{"formula": "ZrC", "sg": "Fm3̄m, cubic", "case": "interstitial O, O takes a site of C and pushes that atom out, under 1 bar each of H2O and H2, if no compound forms", "xc": "r2SCAN", "remark": "not checked against measurements", "log₁₀ solubility of O (O/host atomic ratio) at 100 °C": -13.6, "log₁₀ solubility of O (O/host atomic ratio) at 400 °C": -7.9, "log₁₀ solubility of O (O/host atomic ratio) at 800 °C": -5.0}
{"formula": "amorphous In-Ga-O with In:Ga = 1:2", "case": "O atom (bonded to 2 In and 2 Ga; to 1 In and 2 Ga without the defect; 3.43 Å from the defect) at interstitial H (charge -1; as H on metal; nearest metals Ga at 1.6 Å, In at 2.1 Å, Ga at 2.8 Å, Ga at 2.8 Å and Ga at 2.8 Å)", "xc": "r2SCAN", "remark": "such values missed their lab check; a learned potential made the glass; usually not the lowest form at this charge", "C_Q(¹⁷O) [MHz]": 4.30, "asymmetry parameter η of the electric field gradient tensor": 0.66}
{"formula": "interstitial H in amorphous In-Sn-O with an In/Sn atomic ratio of 5/1", "case": "charge +1, as a hydroxyl whose O is bonded to In at 2.18 Å, In at 2.22 Å, In at 2.32 Å, with the next O 1.52 Å from H", "xc": "r2SCAN", "remark": "a learned potential made the glass; this method's wavenumbers just missed their lab check", "harmonic O–H stretch wavenumber [cm-1]": 2529, "bond length d(O-H) [Å]": 1.028, "QTAIM charge of H [e]": 0.63}
{"formula": "otherwise H-covered Si(001)-2×1 with rebonded SB steps", "case": "reaction BH3(g) → BH2* + H* (dissociative adsorption) at two neighbouring rebonded atoms at a step's foot (bare Ge and bare Ge), 4.73 nm² cell", "xc": "r2SCAN+rVV10", "remark": "this method missed its lab check on barriers; a higher saddle may lie on the way; the saddle covers only a later part of the step; the saddle covers only part of the step", "reverse barrier [eV]": 0.51}